monolayer ZrNCl on ZrTe2 by r2SCAN+rVV10 → unrelaxed work of adhesion 0.209 J m-2, vertical distance between the monolayer and the surface 3.53 Å, contact work function 5.04 eV, sheet-induced vacuum level shift -0.105 eV
lithium chloride (100) (Fm-3m)/gadolinium niobate (110) (C2/c) by r2SCAN+rVV10 → work of separation 0.900 J m-2, shortest distance across the interface 1.86 Å, interface dipole Δ 1.92 eV
cobalt distannide (110) (I4/mcm)/magnesium antimonate (101) (P42/mnm), coincidence cell 2 by r2SCAN+rVV10 → shortest distance across the interface 1.87 Å, interface dipole Δ -0.833 eV
ruthenium monosilicide (110) (P213) deposited on gallium arsenide (110) (F-43m) by r2SCAN+rVV10 with HSE06 band edges → valence band lineup (RuSi measured from GaAs) 0.590 eV, conduction band lineup (RuSi measured from GaAs) -0.0193 eV
Ta7C6Bi2 (P-3m1) by r2SCAN → E_f -0.52 eV atom⁻¹
silicon(001)–Sr5Si3 interface by r2SCAN with HSE06 band edges → n-SBH 0.190 eV, p-SBH 0.929 eV
tungsten(111) (Im-3m)/bismuth(0001) (R-3m) by r2SCAN+rVV10 → work of separation 2.26 J m-2, shortest distance across the interface 2.92 Å, work function difference (W minus Bi) 0.121 eV
lanthanum disilicate (011) (P21/c)/zinc selenide (110) (F-43m) by r2SCAN+rVV10 → work of separation 0.591 J m-2, shortest distance across the interface 1.99 Å, interface dipole Δ -1.21 eV
Y4C5(100) (Pbam)/SrHg(110) (Pm-3m) by r2SCAN+rVV10 → work of separation 1.22 J m-2, shortest distance across the interface 2.68 Å, work function difference (Y4C5 minus SrHg) 0.510 eV
Fm-3m CaF2(110) on Cmce LaOS(201) by r2SCAN+rVV10 → work of separation 0.746 J m-2, shortest distance across the interface 2.24 Å, interface dipole Δ -1.24 eV
magnesium chloride (0001) (P-3m1)/K2HgO2(110) (I4/mmm) by r2SCAN+rVV10 → work of separation 0.190 J m-2, shortest distance across the interface 3.35 Å, interface dipole Δ -0.0627 eV
tetragonal ZrTe (I41md, No. 109), (110) facet by r2SCAN → surface energy γ 1.12 J m-2
silver(100) (Fm-3m)/barium titanate (100) (P4mm) by r2SCAN+rVV10 (remark: this method failed a lab check: work of separation) → work of separation 1.14 J m-2
P4132 Ta3Al2C(100) on P-31m CdAs2O6(10-10) by r2SCAN+rVV10 with HSE06 band edges (remark: this method failed a lab check: a barrier's change between two metals on one substrate) → n-SBH 0.193 eV, p-SBH 4.03 eV
lithium chloride (100) (Fm-3m) deposited on germanium dioxide (100) (P42/mnm) by r2SCAN+rVV10 with HSE06 band edges → valence band lineup (LiCl measured from GeO2) 1.80 eV, conduction band lineup (LiCl measured from GeO2) 5.95 eV
cesium bromide (110) (Pm-3m)/SrN6(011) (Fddd) by r2SCAN+rVV10 → work of separation 0.455 J m-2, shortest distance across the interface 3.11 Å, interface dipole Δ -1.30 eV
tantalum disulfide (0001) (P63/mmc)/Ti2InN(0001) (P63/mmc), coincidence cell 3 by r2SCAN+rVV10 → work of separation 3.43 J m-2, shortest distance across the interface 2.34 Å, work function difference (TaS2 minus Ti2InN) 1.15 eV
NbIr3(110) (Pm-3m)/zinc telluride (110) (F-43m), coincidence cell 2 by r2SCAN+rVV10 → shortest distance across the interface 2.51 Å, interface dipole Δ 0.564 eV
Pm-3m MgAu(111) on P63/mmc BN(0001) by r2SCAN+rVV10 → shortest distance across the interface 3.14 Å, interface dipole Δ 0.717 eV
zirconia(001) (P42/nmc)/carbon(100) (Fd-3m) by r2SCAN+rVV10 → shortest distance across the interface 1.43 Å, interface dipole Δ -1.23 eV
ZnO by r2SCAN → E_f -1.64 eV atom⁻¹ [measured: formation enthalpy = -83.17 kcal/mol, or -1.803 eV/atom (powder, 298 K, inactive, BET 0.5 m2/g)]
lanthanum oxide (0001) (P-3m1) deposited on Ge2As2Te5(0001) (P-3m1) by r2SCAN+rVV10 with HSE06 band edges → valence band lineup (La2O3 measured from Ge2As2Te5) -1.27 eV, conduction band lineup (La2O3 measured from Ge2As2Te5) 3.55 eV
In0.0625Ga0.9375As0.5625Sb0.4375/In0.75Al0.25As0.9375Sb0.0625 heterojunction (substrate: InP(110)) by HSE06 + spin-orbit coupling → conduction band lineup (In0.75Al0.25As0.9375Sb0.0625 measured from In0.0625Ga0.9375As0.5625Sb0.4375) -0.136 eV, valence band lineup (In0.0625Ga0.9375As0.5625Sb0.4375 measured from In0.75Al0.25As0.9375Sb0.0625) 0.304 eV, calculated bandgap of In0.0625Ga0.9375As0.5625Sb0.4375 0.629 eV, calculated bandgap of In0.75Al0.25As0.9375Sb0.0625 0.797 eV
molybdenum disulfide (0001) (P63/mmc) deposited on thallium chloride (110) (Pm-3m), coincidence cell 3 by r2SCAN+rVV10 with HSE06 band edges → valence band lineup (MoS2 measured from TlCl) 0.324 eV, conduction band lineup (MoS2 measured from TlCl) -0.495 eV
P63/mmc AuSn(0001) on P63/m Si3N4(10-10) by r2SCAN+rVV10 (remark: this method failed a lab check: work of separation) → work of separation 1.82 J m-2
Fm-3m CsF(110) on Pca21 ZrO2(110) by r2SCAN+rVV10 with HSE06 band edges → valence band lineup (CsF measured from ZrO2) -1.46 eV, conduction band lineup (CsF measured from ZrO2) 0.380 eV
cadmium cyanamide (01-12) (R-3m)/calcium oxide (100) (Fm-3m) by r2SCAN+rVV10 → work of separation 0.851 J m-2, shortest distance across the interface 2.36 Å, interface dipole Δ 1.23 eV
cubic ScLaSrSiO6 (F-43m, No. 216) by r2SCAN → rigidity modulus 116 GPa, Young's modulus E 291 GPa
HoCoNi2Be2 (Cmmm) by r2SCAN → compression modulus 142 GPa
AlTe2Br4 (I4/mmm), carriers: electrons by HSE06 (remark: or more) → HSE06 conduction-band effective mass in the heavy-mass direction 50 m_0
I41md NbAs(001) on Fm-3m PbS(100) by r2SCAN+rVV10 → shortest distance across the interface 2.47 Å, interface dipole Δ -0.0169 eV
rhombohedral Al7Pt2Ho3 (R-3m, No. 166) by r2SCAN (remark: 4f moments left out) → net magnetization 0.00 μ_B/atom